| compound | symmetry | case | functional | result | expt. |
|---|---|---|---|---|---|
| triclinic Ag₂CdSnTe₃S | P1 | - | r²SCAN | mass density 5.70 g/cm³; formation energy ΔEcp relative to the most competing phases 19 meV per atom; cohesive energy 2.78 eV per atom | - |
| tetragonal GdNi₂P₂ | I4/mmm | - | r²SCAN | mass density 7.91 g/cm³; formation energy ΔEcp relative to the most competing phases -15 meV per atom; cohesive energy 5.09 eV per atom; total DOS at the Fermi energy 0.31 per eV per atom | - |
| C6H2N2TeBr2 | P21/c | - | r²SCAN | mass density 3.04 g/cm³; formation energy ΔEcp relative to the most competing phases 421 meV per atom; cohesive energy 4.77 eV per atom | - |
| tetragonal TiSn₂O₆ | P4₂/mnm | - | r²SCAN | mass density 6.10 g/cm³; formation energy ΔEcp relative to the most competing phases 33 meV per atom; cohesive energy 5.46 eV per atom | - |
| trigonal Sr₁₀O(PO₄)₆ | P3 | - | r²SCAN | mass density 4.06 g/cm³; formation energy ΔEcp relative to the most competing phases 14 meV per atom; cohesive energy 5.80 eV per atom | - |
| monoclinic Pt₂SnSb₂Te | P2₁ | nonmagnetic calculation | r²SCAN | mass density 10.53 g/cm³; cohesive energy 4.21 eV per atom; total DOS at the Fermi energy 0.02 per eV per atom | - |
| Mn3Fe3Ga2 | Pmmm | - | r²SCAN | mass density 7.50 g/cm³; formation energy ΔEcp relative to the most competing phases 35 meV per atom; cohesive energy 3.78 eV per atom; total DOS at the Fermi energy 0.40 per eV per atom | - |
| tetragonal ScMg₂Sn | P4/mmm | - | r²SCAN | mass density 4.08 g/cm³; formation energy ΔEcp relative to the most competing phases -7 meV per atom; cohesive energy 3.07 eV per atom; total DOS at the Fermi energy 0.35 per eV per atom | - |
| monoclinic Th₂Tc₂C₃ | C2/m | - | r²SCAN | mass density 10.71 g/cm³; formation energy ΔEcp relative to the most competing phases 53 meV per atom; cohesive energy 7.11 eV per atom; total DOS at the Fermi energy 0.58 per eV per atom | - |
| tetragonal Zn₃MnS₄ | I4̄2m | - | r2SCAN+rVV10 | mass density 3.96 g/cm³; formation energy ΔEcp relative to the most competing phases 16 meV per atom; cohesive energy 3.59 eV per atom | - |
| tetragonal Sr₂NiNbO₆ | I4/m | - | r²SCAN | mass density 5.86 g/cm³; formation energy ΔEcp relative to the most competing phases 5 meV per atom; cohesive energy 5.86 eV per atom; total DOS at the Fermi energy 0.10 per eV per atom | - |
| Sr3CuRhO6 | C2/c | - | r²SCAN | mass density 5.82 g/cm³; formation energy ΔEcp relative to the most competing phases -5 meV per atom; cohesive energy 5.02 eV per atom | - |
| tetragonal Cs₃AgF₆ | I4/mmm | - | r²SCAN | mass density 4.68 g/cm³; formation energy ΔEcp relative to the most competing phases 23 meV per atom; cohesive energy 3.32 eV per atom | - |
| hexagonal LuAuGe | P6₃mc | - | r²SCAN | mass density 12.35 g/cm³; formation energy ΔEcp relative to the most competing phases -66 meV per atom; cohesive energy 4.70 eV per atom; total DOS at the Fermi energy 0.11 per eV per atom | - |
| cubic Ca₃AsCl₃ | Pm3̄m | - | r²SCAN | mass density 2.64 g/cm³; formation energy ΔEcp relative to the most competing phases -24 meV per atom; cohesive energy 4.17 eV per atom | - |
| orthorhombic Mg₂Cu | Fddd | - | r²SCAN | mass density 3.52 g/cm³; formation energy ΔEcp relative to the most competing phases -34 meV per atom; cohesive energy 2.54 eV per atom; total DOS at the Fermi energy 0.28 per eV per atom | - |
| rhombohedral Zr₃Co₈Cu | R3m | - | r²SCAN | mass density 8.37 g/cm³; formation energy ΔEcp relative to the most competing phases 47 meV per atom; cohesive energy 5.07 eV per atom; total DOS at the Fermi energy 0.97 per eV per atom | - |
| YIrAl | Pnma | - | GGA-PBEsol | mass density 9.12 g/cm³; formation energy ΔEcp relative to the most competing phases -18 meV per atom; total DOS at the Fermi energy 0.59 per eV per atom | - |
| SrMg2Sb2 | P-3m1 | - | r²SCAN | mass density 4.15 g/cm³; formation energy ΔEcp relative to the most competing phases -119 meV per atom; cohesive energy 3.00 eV per atom | density = 4.2 g/cm³ (Al2CaSi2 type, X-ray density) |
| monoclinic HfTi₅C₅ | C2/m | - | r²SCAN | mass density 6.24 g/cm³; formation energy ΔEcp relative to the most competing phases 75 meV per atom; cohesive energy 7.09 eV per atom; total DOS at the Fermi energy 0.34 per eV per atom | - |
| Tl2CoF4 | I4/mmm | - | r²SCAN | mass density 7.69 g/cm³; formation energy ΔEcp relative to the most competing phases -4 meV per atom; cohesive energy 3.84 eV per atom | - |
| monoclinic BeSiAsP | Cc | - | r²SCAN | mass density 3.34 g/cm³; formation energy ΔEcp relative to the most competing phases 4 meV per atom; cohesive energy 4.05 eV per atom | - |
| hexagonal Ca₃As₂P | P6̄2m | - | r²SCAN | mass density 3.26 g/cm³; formation energy ΔEcp relative to the most competing phases -1 meV per atom; cohesive energy 3.85 eV per atom | - |
| cubic perovskite strontium manganese trioxide | - | - | r²SCAN | mass density 5.81 g/cm³; formation energy ΔEcp relative to the most competing phases 38 meV per atom; cohesive energy 5.30 eV per atom | - |
| Mo2C | Pbcn | - | r²SCAN | mass density 9.09 g/cm³; formation energy ΔEcp relative to the most competing phases -27 meV per atom; cohesive energy 6.42 eV per atom; total DOS at the Fermi energy 0.52 per eV per atom | density = 9.18 g/cm³ (orthorhombic, 298 K); Mo2C (β, hexagonal, P63/mmc): cohesive energy = 7.18 eV per atom (atomization energy from thermochemical data at 298 K) |
| rhombohedral Mn₃Co₃Ga₂ | R3m | - | r²SCAN | mass density 8.22 g/cm³; formation energy ΔEcp relative to the most competing phases -4 meV per atom; cohesive energy 3.95 eV per atom; total DOS at the Fermi energy 0.29 per eV per atom | - |
| RuNbO4 | C2/m | no spin | r²SCAN | mass density 6.43 g/cm³; cohesive energy 6.04 eV per atom; total DOS at the Fermi energy 0.561 per eV per atom | - |
| nordenskiöldine (CaSn(BO₃)₂) | - | - | r²SCAN | mass density 4.17 g/cm³; formation energy ΔEcp relative to the most competing phases -16 meV per atom; cohesive energy 6.11 eV per atom | density = 4.2 g/cm³ (nordenskioldine, dolomite type, measured specific gravity) |
| hexagonal yttrium indate (YInO₃) | P6₃/mmc | - | r2SCAN+rVV10 | mass density 5.96 g/cm³; formation energy ΔEcp relative to the most competing phases 28 meV per atom; cohesive energy 6.00 eV per atom | - |
| Zr2V2C3 | C2/m | - | r²SCAN | mass density 6.12 g/cm³; formation energy ΔEcp relative to the most competing phases 4 meV per atom; cohesive energy 7.04 eV per atom; total DOS at the Fermi energy 0.40 per eV per atom | - |
| O'3-sodium nickel dioxide | - | - | r²SCAN | mass density 4.83 g/cm³; formation energy ΔEcp relative to the most competing phases -24 meV per atom; cohesive energy 4.26 eV per atom | density = 4.72 g/cm³ (monoclinic low-temperature form) |
| trigonal CuNb₂S₄ | P3m1 | - | r2SCAN+rVV10 | mass density 5.05 g/cm³; formation energy ΔEcp relative to the most competing phases 33 meV per atom; cohesive energy 5.39 eV per atom; total DOS at the Fermi energy 0.36 per eV per atom | - |